Computed values

amorphous 1:4:1 indium-gallium-zinc oxide, Ga atom (bonded to 4 O; 3.57 Å from the defect) at an O vacancy (charge +2; the missing O was bonded to 1 In, 2 Ga and 1 Zn; nearest metals Ga at 1.9 Å, Zn at 2.2 Å, In at 2.3 Å, Ga at 2.4 Å and Ga at 3.5 Å) by DFT-r2SCAN (remark: not checked against measurements; a learned potential made the glass; includes a lasting rearrangement of the glass; without the cell's charged background, about 0.2 eV higher per unit of positive charge; with the core hole its sign may differ) -> initial-state Ga 1s core-level shift (CLS) from the mean Ga binding energy in the defect-free film -0.35 eV, initial-state gallium 1s core-electron binding energy minus that of the same atom without the defect -0.01 eV
cristobalite-like GeSe2 [I-42d], Mn_i by r²SCAN+rVV10 (remark: a lower state may be missing) -> unpaired electron count at charge +2 5, unpaired electron count at charge 0 5, unpaired electron count at charge -2 5, unpaired electron count at charge -3 4, m_loc(Mn), q = +2, PAW-sphere projection 4.38 Bohr magnetons, m_loc(Mn), q = 0, PAW-sphere projection 4.29 Bohr magnetons
amorphous In-Ga-Zn oxide (In:Ga:Zn = 5:1:3), In atom (neighbours O at 2.07, 2.09, 2.11, 2.20 and 2.23 Å; nearest metal In at 3.21 Å; 5.32 Å from the defect) at an O vacancy holding one H (charge 0; as H on metal; the missing O was bonded to 2 In and 2 Zn; nearest metals Zn at 2.0 Å, In at 2.1 Å, In at 2.1 Å, Zn at 3.2 Å and Zn at 3.5 Å) by LAK on r²SCAN geometries (remark: a learned potential made the glass; it may ionize in a larger cell; this form is never the stable one in HSE06) -> l = 0 component of the spin population in the atom's PAW augmentation sphere 0.003 electrons, spin-up minus spin-down p occupancy of the atom's PAW sphere 0.001 electrons, local d spin magnetization in the PAW sphere 0.001 electrons
boron substituting for Si at the coincidence-matched interface of Si-terminated CoSi2(111) and bcc Ta(110), substitutional solute, most open Si site, 1.22 nm² of interface per solute atom, 5:8 commensurate surface cells, in-plane rotation 24.7°, tantalum strained 0.5% and -1.5% by DFT-r2SCAN (remark: not checked against measurements; an idealized interface, with no sites tried inside the Ta) -> energy change on moving the solute from a substitutional site in bulk CoSi2 to the segregation site -1.45 eV
the reaction SiBr2I2* → SiBr2I* + I* on Si-terminated TiSi(210) (axes b < c < a) by r²SCAN+rVV10//rev-vdW-DF2 (remark: the same calculation in rev-vdW-DF2 missed its lab check; it probably has a faster way to split; no saddle, as the path falls straight to the products; further bonds break past the saddle) -> E_a,app along the proposed path (gas-phase reactant as reference) -1.94 eV
dissociation of adsorbed MoO2Br into adsorbed MoOBr and O on Mo/Si-terminated tetragonal MoSi2(110) by harmonic transition-state theory on rev-vdW-DF2 (remark: this method missed its lab check on barriers; only an estimate, as no saddle converged) -> 200 °C forward rate constant, log10(k/s⁻¹) 8.8, 300 °C forward rate constant, log10(k/s⁻¹) 9.4, 400 °C forward rate constant, log10(k/s⁻¹) 9.8, 300 °C reverse rate constant per site at unit coverages, log10(k/s⁻¹) 7.6
rocksalt-structured Zn0.67Mg0.33O with substitutional Be at a cation fraction of 4.17%, σ = 0, single SQS configuration, Zn30Mg16Be2O48 by DFT-PBEsol (remark: not checked against measurements) -> lattice constant a 4.243 Å
SiMe3(NMe2) adsorbed on α-cristobalite SiO2(101) with 4.9 OCH3 per nm², adsorbed without dissociation, 0.61/nm² by r²SCAN+rVV10 (remark: at best metastable, as a reacted form is lower in r2SCAN+rVV10) -> sum of the net atomic Bader charges over the adsorbate 0.02 e, adsorption-induced vacuum level shift 0.21 eV
amorphous InGaZnO4 generated with a cooling rate of 270 K/ps, Ga atom (neighbours O at 1.86, 1.86, 1.88, 2.09 and 2.14 Å; nearest metal Ga at 3.22 Å; 6.81 Å from the defect) at an O vacancy holding one H (charge 0; as H on metal; the missing O was bonded to 1 In and 2 Ga; nearest metals Ga at 1.7 Å, Ga at 1.7 Å, Zn at 2.9 Å, In at 3.4 Å and Zn at 3.5 Å) by DFT-r2SCAN (remark: not checked against measurements; a learned potential made the glass; this method's Ga and In couplings were 30 to 70% too small in two measured radicals; the isotropic part lacks core polarization; this form is never the stable one in HSE06) -> isotropic component of the ⁶⁹Ga hyperfine coupling tensor 53.3 MHz, ⁶⁹Ga hyperfine tensor principal component with the smallest absolute value 51.3 MHz, principal value of A(⁶⁹Ga) with the second-largest magnitude 51.4 MHz, largest-magnitude principal value of the ⁶⁹Ga hyperfine tensor 57.1 MHz
non-crystalline In-Zn oxide of metal composition In:Zn = 5:1, O atom (bonded to 3 In; 3.34 Å from the defect) at an O vacancy holding two H (charge 0; as two H on metals; the missing O was bonded to 3 In; nearest metals In at 1.8 Å, In at 2.3 Å, In at 2.4 Å, In at 3.1 Å and In at 3.3 Å) by DFT-r2SCAN (remark: not checked against measurements; a learned potential made the glass; with the core hole its sign may differ) -> initial-state O 1s core-level shift (CLS) from the mean O binding energy in the defect-free film -0.49 eV, initial-state oxygen 1s core-electron binding energy minus that of the same atom without the defect -0.05 eV
substitutional Zr on an Al site near the amorphous ZrO2/amorphous Al2O3 interface, at a depth of 2.0 Å in amorphous Al2O3 from interface 1, 5-fold coordinated by O by DFT-HSE06 (remark: one site in one model) -> spin-only total magnetic moment of the supercell, charge state +1 0.00 Bohr magnetons, minimum bond length at the Zr atom (Zr–O bond), charge state +1 1.859 Å, IAO-based partial atomic charge on Zr at total charge +1 1.64 e
F-bearing amorphous Al2O3, rearranged, one impact of a neutral 25 eV H atom, polar angle 0°, aim 0.1 Å from highest Al, trajectory clearing F at 1.3 Å above the top by 0.84 Å and Al at the top by 0.10 Å, T_slab = 0 K by r²SCAN molecular dynamics (remark: one trajectory, not a mean; a learned potential made the glass) -> largest kinetic energy acquired by a recoiling F atom of the target 1.10 eV
zinc-blende GaP, Pt_Ga, net magnetization 2 μB (q = +1), 3 μB (q = 0) by HISS (remark: the spin is unsure; from an extrapolated curve; such barriers missed their lab check, and real ones can be far lower) -> ΔE_b for hole capture, q = 0 (classical, from potential energy curves along the configuration coordinate) 0.06 eV
MgZnO2 (Pmc21) with Nb on 6.25% of the Zn sites (1.3×10²¹ cm⁻³), ordered alloy, periodic array of neutral dopants, at the undoped r2SCAN lattice by DFT-r2SCAN (remark: not checked against measurements) -> Δ_SOC(E_F − E_C) for the undoped host with rigid bands at the same electron concentration n 0.000 eV
monoclinic HfO2, Fe_i, net magnetization 2 μB (q = 0), 1 μB (q = -1) by DFT-r2SCAN -> configuration coordinate displacement ΔQ for the 0/-1 transition 4.30 amu^½ Å, maximum ionic displacement between the 0 and -1 charge states 0.37 Å
B-for-Si substitution in the near-interface region of SiO2 on polar-oriented 4H-SiC, 1.5 Å into the amorphous SiO2 from interface 2, the C face, (000-1), of 4H-SiC against SiO2, at a site bonded to 1 C + 3 O by DFT-HSE06 (remark: one site in one model; shallow levels aren't counted) -> equilibrium charge state for E_F = E_VBM of 4H-SiC 1 e, lowest-formation-energy charge state at the 4H-SiC conduction band minimum -1 e
interstitial H in amorphous In2O3 by HISS (remark: a learned potential made the glass; not checked against measurements; in r2SCAN it would probably ionise first at some sites; a larger cell would probably lower r2SCAN's barrier at some sites) -> standard deviation over sites of the lowest single-hop migration barrier for H moving between metal atoms, charge state -1 0.39 eV
clean β-Ga2O3(010) slab, ordered monolayer of the carboxylic acid C5H10O2 (R-COOH → RCOO* + H*, R = butyl, H* on a surface anion), packing density 2.91 molecules/nm², 2 per supercell by optB88-vdW on rev-vdW-DF2 geometries (remark: not checked against measurements; the uncoated surface has a lower, rebuilt form) -> monolayer formation energy per molecule from the uncoated substrate and the vapor (negative values favorable) -3.09 eV
single Fe atom adsorbed at the B step edge (triangular microfacet) of Pt(111) by DFT-PBEsol (remark: the same calculation in r2SCAN+rVV10 missed its lab check on metal adatoms) -> adsorption energy at the base of the step, with respect to an isolated atom (negative means binding) -5.606 eV
non-crystalline Ga-Zn oxide of metal composition Ga:Zn = 2:1, O atom (bonded to 1 Ga and 2 Zn; 3.06 Å from the defect) at an O vacancy holding one H (charge +1; as H on metal; the missing O was bonded to 2 Ga and 1 Zn; nearest metals Ga at 1.9 Å, Zn at 2.0 Å, Ga at 2.5 Å, Ga at 2.5 Å and Zn at 3.5 Å) by LAK on r²SCAN geometries (remark: such values missed their lab check; a learned potential made the glass; includes a lasting rearrangement of the glass) -> nuclear quadrupole coupling constant C_Q of ¹⁷O 4.83 MHz
surface reaction SiCl(ads) → Cl(ads) + Si(ads) on Rh(100) by optB88-vdW//rev-vdW-DF2 (remark: not checked against measurements) -> reaction energy E_rxn, non-interacting separate adsorbates -0.20 eV
TiTaN2 [I4_1/amd], Ag_Ti, ordered alloy by DFT-r2SCAN (remark: not checked against measurements) -> solution energy of Ag relative to bulk Ag and bulk Ti 5.47 eV
potassium interstitial in amorphous Ta40W35Si25, optimized from starting points in the largest free-volume pockets, avg. over sites by PBEsol on r²SCAN geometries (remark: not checked against measurements; a learned potential made the glass) -> solution energy relative to bulk K 5.76 eV
MoF* → Mo* + F* step on Si-terminated Mo3Si(110) carrying a preadsorbed fluorine density of 5.9 per nm², surface cell area 1.35 nm² by optB88-vdW//rev-vdW-DF2 (remark: the same calculation in rev-vdW-DF2 missed its lab check on clean surfaces' barriers; the barrier may be too high, as the path starts above the reactants' lowest state; the layer rearranges into a higher form than its reference, and a lower one may exist) -> transition-state energy relative to that on the clean surface, both referenced to the gas phase 0.78 eV
•GeO_3 dangling-bond defect in the near-interface region of a nitrided GeO2/Ge(001) stack, 5.1 Å into the amorphous GeO2 from interface 1, total charge 0, reaction: Ge• + H2O → Ge-OH + H by LC-ωPBE (remark: one path at one site in one model; the released atom ends up bonded, not free; an end point may not be fully relaxed; the path dips below its end; not checked against measurements) -> total-energy change from initial to final state -0.04 eV
non-crystalline In-Ga oxide of metal composition In:Ga = 1:2, H atom (neighbours In at 1.80 Å (which has 5 O), In at 2.11 Å (6 O); nearest O at 2.49 and 2.52 Å) at an O vacancy with one H 2.3 Å away (charge -1; as H on metal; the missing O was bonded to 1 In and 3 Ga; the metals nearest to the vacant site are Ga at 1.6 Å, Ga at 1.7 Å, Ga at 2.3 Å, In at 2.7 Å and Ga at 3.3 Å) by HSE06 on r²SCAN geometries (remark: such values missed their lab check, which had only other elements; a learned potential made the glass; metals trap two of the electrons, and in HSE06 such forms are almost never as stable as charge +1) -> C_Q(²H) 0.048 MHz, quadrupole asymmetry parameter η 0.42
non-crystalline Ga-Zn oxide of metal composition Ga:Zn = 1:1, O atom (bonded to 2 Ga and 1 Zn; 1.71 Å from the defect) at interstitial H (charge -1; as a hydroxyl; nearest metals Zn at 2.4 Å, Ga at 2.5 Å, Ga at 2.6 Å, Zn at 2.7 Å and Ga at 3.0 Å) by DFT-r2SCAN (remark: not checked against measurements; a learned potential made the glass; metals trap two of the electrons; includes a lasting rearrangement of the glass; without the cell's charged background, about 0.2 eV higher per unit of positive charge; with the core hole its sign may differ) -> initial-state O 1s core-level shift (CLS) from the mean O binding energy in the defect-free film -0.30 eV, initial-state oxygen 1s core-electron binding energy minus that of the same atom without the defect -0.37 eV
NbSi2 [P6_222], interstitial Ge diffusion by RPBE on r²SCAN geometries (remark: not checked against measurements) -> E_m along [001] 0.81 eV, migration energy for three-dimensional diffusion 1.16 eV, formation energy of the highest transition state for Ge migration, referenced to bulk Ge 4.45 eV, ΔE (true interstitial − most stable form, on a host atom's site) 0.46 eV, E_m for the direct interstitial mechanism, solute never residing on a host site 1.47 eV
the reaction (CH3)3CNH2* → CH3C(CH2)(CH3)NH2* + H* on Ru(0001) precovered with 2.9 CH2CHCH2 per nm², 1.02 nm² cell by harmonic transition-state theory on rev-vdW-DF2 (remark: this method missed its lab check on clean surfaces' barriers; may be too fast, as any rise to the separated fragments isn't counted) -> 200 °C forward rate constant, log10(k/s⁻¹) 6.2, 300 °C forward rate constant, log10(k/s⁻¹) 7.2, 400 °C forward rate constant, log10(k/s⁻¹) 8.0
3C-SiC [F-43m], Rh_Si, 3C polytype, charge 0, spin 1/2, about C3v symmetry, nucleus: C with 3 Si at 1.87 to 1.89 Å and 1 Rh at 1.99 Å, 1.99 Å from the atom with the most spin, mean of 3 alike by DFT-HSE06 -> smallest-magnitude principal component of the carbon-13 HFC tensor 5.11 MHz, intermediate-magnitude principal value of the ¹³C hyperfine tensor -5.86 MHz, largest-magnitude principal component of the carbon-13 HFC tensor -6.65 MHz, core spin-polarisation contribution to the ¹³C Fermi contact term -2.63 MHz
rutile TiO2, Mn_Ti, net magnetization 4 μB (q = -1), 5 μB (q = -2) by DFT-r2SCAN (remark: the carrier changes its orbital on the way; depends on the cell's size; from an extrapolated curve; such barriers missed their lab check, and real ones can be far lower) -> height of the crossing point above the initial-state minimum in the configuration coordinate diagram, electron capture at q = -1 0.09 eV, Marcus barrier for conduction-band electron capture by the -1 charge state 0.09 eV
0.25 ML O(fcc)/Ir(111)-(2×2), O atom (in C3CoNO4; bonded to C; O-C 1.13 Å) of reacted Co(CO)3(NO) (split into C2CoNO3 (on Ir) and CO (on Ir and O)), adsorbate coverage of 0.98 per nm² by r²SCAN ΔSCF on r²SCAN+rVV10 geometries (remark: not checked against measurements; other products may be lower) -> O 1s BE shift, initial-state part (adsorbate-free surface WF added, reference: O bonded to C in gas-phase Co(CO)3(NO)) 0.63 eV